DFT results

r2SCAN meta-GGA gives an O atom (bonded to 2 Ga and 1 Zn at 1.82 to 1.97 Å) in amorphous InGaZnO4 of low density (5.53 g/cm³) (defect-free, quenched sample 1) (remark: such values missed their lab check; a learned potential made the glass) a nuclear quadrupole coupling constant C_Q of ¹⁷O of 5.53 MHz and an electric-field-gradient (EFG) asymmetry η of 0.55.